First-principles data

In<sub>3</sub>Bi<sub>3</sub>S<sub>8</sub> (R-3m)
functional: LDA
density of states within about 0.4 eV of the Fermi level: 0.229 states/eV per atom

AuIn<sub>2</sub> (Fm-3m)
functional: AM05
density of states within about 0.4 eV of the Fermi level: 0.341 states/eV per atom

Hf<sub>3</sub>MoC<sub>2</sub>Si<sub>2</sub> (P3m1), neutral molybdenum-on-hafnium antisite (Mo<sub>Hf</sub>) (site 3 of 3), 32-site supercell
functional: PBEsol
density of states within about 0.4 eV of the Fermi level: 0.346 states/eV per atom

TaVSi (P4/nmm)
functional: LAK
density of states within about 0.4 eV of the Fermi level: 0.500 states/eV per atom

Zr<sub>3</sub>In (P6<sub>3</sub>/mmc), thallium at the indium position (Tl<sub>In</sub>) (site 2 of 2), 1 in every 8 substituted
functional: HSE06
density of states within about 0.4 eV of the Fermi level: 0.682 states/eV per atom

IrPtNi<sub>2</sub>Si<sub>4</sub> (Pm)
functional: TPSS
density of states within about 0.4 eV of the Fermi level: 0.265 states/eV per atom

Ba<sub>3</sub>Pd<sub>4</sub>Zn<sub>4</sub> (I-42m), gold at the zinc position (Au<sub>Zn</sub>), 1 in every 12 substituted
functional: r2SCAN
density of states within about 0.4 eV of the Fermi level: 0.525 states/eV per atom

IrRh<sub>2</sub>Co<sub>3</sub>Ni<sub>2</sub> (C2/m)
functional: BEEF-vdW
density of states within about 0.4 eV of the Fermi level: 1.398 states/eV per atom
spin polarisation near the Fermi level: -31.43 %
largest spin moment on one atom: 1.683 μB

Ti<sub>4</sub>Nb<sub>3</sub>VN<sub>8</sub> (Cm), zirconium at the titanium position (Zr<sub>Ti</sub>) (site 3 of 4), 1 in every 12 substituted
functional: r2SCAN
density of states within about 0.4 eV of the Fermi level: 0.422 states/eV per atom

Sc<sub>2</sub>Fe<sub>3</sub>Ir (R-3m), neutral scandium vacancy (V<sub>Sc</sub>), 24-site supercell
functional: r2SCAN
density of states within about 0.4 eV of the Fermi level: 0.739 states/eV per atom
spin polarisation near the Fermi level: -39.50 %
net spin moment of the cell: 27.5 μB
largest spin moment on one atom: 2.803 μB

SnGe5Si2 (P3m1), As substituting for Si (site 3 of 4), 6.25% As
functional: HSE03
density of states within about 0.4 eV of the Fermi level: 0.103 states/eV per atom

Ba2MgSbO6 (Fm-3m), P substituting for Sb, 1 in 4
functional: PBEsol
remark: doubtful: the average over energy may be far from the value at the Fermi level itself, and can even change the other way
density of states within about 0.4 eV of the Fermi level: 0.546 states/eV per atom

SrRh6SbAs3 (P-6m2), neutral Rh vacancy (11-fold site), 33-atom cell
functional: r2SCAN
density of states within about 0.4 eV of the Fermi level: 0.472 states/eV per atom

Fe<sub>2</sub>Cu<sub>4</sub>AlIn<sub>7</sub> (C2)
functional: PBEsol
density of states within about 0.4 eV of the Fermi level: 0.588 states/eV per atom
spin polarisation near the Fermi level: -47.68 %
largest spin moment on one atom: 1.274 μB
energy of mixing from FeCu2Al4 and FeCu2In4 in the I4/mmm structure: 14.26 meV/atom

V<sub>3</sub>Co<sub>13</sub> (Amm2)
functional: WC
remark: doubtful
density of states within about 0.4 eV of the Fermi level: 1.266 states/eV per atom
largest spin moment on one atom: 1.300 μB

HfZr<sub>3</sub>Se<sub>6</sub>Te<sub>2</sub> (P3m1)
functional: optB86b-vdW
density of states within about 0.4 eV of the Fermi level: 0.206 states/eV per atom

SrV<sub>3</sub>O<sub>8</sub> (C2/m)
functional: r2SCAN+rVV10
density of states within about 0.4 eV of the Fermi level: 0.139 states/eV per atom
spin polarisation near the Fermi level: 97.82 %
largest spin moment on one atom: 0.789 μB

CaPtSiGe<sub>2</sub> (I4mm), lanthanum at the calcium position (La<sub>Ca</sub>), La doping level: 10%
functional: rev-vdW-DF2
density of states within about 0.4 eV of the Fermi level: 0.341 states/eV per atom

HgBa<sub>2</sub>CuO<sub>4</sub> (P4/mmm), silver at the copper position (Ag<sub>Cu</sub>), 1 in every 4 substituted
functional: r2SCAN
density of states within about 0.4 eV of the Fermi level: 0.093 states/eV per atom

Ti<sub>2</sub>WSi<sub>2</sub> (P4/mbm), neutral tungsten vacancy (V<sub>W</sub>), 30-site supercell
functional: r2SCAN+SOC
density of states within about 0.4 eV of the Fermi level: 0.458 states/eV per atom

Pt<sub>2</sub>Si (P31m), scandium at the platinum position (Sc<sub>Pt</sub>) (11-fold site), 1 in every 18 substituted
functional: r2SCAN
density of states within about 0.4 eV of the Fermi level: 0.202 states/eV per atom

LaIr<sub>2</sub>Ga<sub>2</sub> (I4/mmm), lead at the gallium position (Pb<sub>Ga</sub>), 1 in every 10 substituted
functional: PBEsol
density of states within about 0.4 eV of the Fermi level: 0.471 states/eV per atom

YTi<sub>3</sub>Pd<sub>12</sub> (P4/mmm), neutral titanium vacancy (V<sub>Ti</sub>) (site 2 of 2), 32-site supercell
functional: r2SCAN
density of states within about 0.4 eV of the Fermi level: 0.549 states/eV per atom

BaAu<sub>4</sub>Bi (F-43m), silver at the gold position (Ag<sub>Au</sub>), 1 in every 16 substituted
functional: r2SCAN+SOC
density of states within about 0.4 eV of the Fermi level: 0.335 states/eV per atom

HfZrN (P3m1)
functional: mBEEF
density of states within about 0.4 eV of the Fermi level: 0.681 states/eV per atom

Ti<sub>3</sub>AlN<sub>2</sub> (P6<sub>3</sub>/mmc), bismuth at the titanium position (Bi<sub>Ti</sub>) (6-fold site), 1 in every 24 substituted
functional: PBEsol
density of states within about 0.4 eV of the Fermi level: 0.478 states/eV per atom

HfPtGe (P31m), neutral germanium vacancy (V<sub>Ge</sub>) (next to 3 Hf and 6 Pt), 27-site supercell
functional: HSE06
density of states within about 0.4 eV of the Fermi level: 0.287 states/eV per atom

B2 VRu (Pm-3m), Sc substituting for V, 1 in 16
functional: HSE06
density of states within about 0.4 eV of the Fermi level: 1.012 states/eV per atom

C15 NbCr<sub>2</sub>, gallium at the niobium position (Ga<sub>Nb</sub>), 1 in every 8 substituted
functional: LDA
density of states within about 0.4 eV of the Fermi level: 0.947 states/eV per atom

bcc Au, substitutional chromium (Cr<sub>Au</sub>), Cr doping level: 3.12%
functional: r2SCAN
density of states within about 0.4 eV of the Fermi level: 0.292 states/eV per atom
spin polarisation near the Fermi level: 6.84 %
net spin moment of the cell: 4.319 μB
largest spin moment on one atom: 3.953 μB

Mg<sub>2</sub>La<sub>3</sub>Ag (C2/m), zirconium at the lanthanum position (Zr<sub>La</sub>) (next to 4 Ag, 6 La and 4 Mg), 1 in every 12 substituted
functional: HISS
density of states within about 0.4 eV of the Fermi level: 0.827 states/eV per atom

TiTaC2 (I41/amd), Si substituting for C, 1 in 16
functional: HSEsol
density of states within about 0.4 eV of the Fermi level: 0.233 states/eV per atom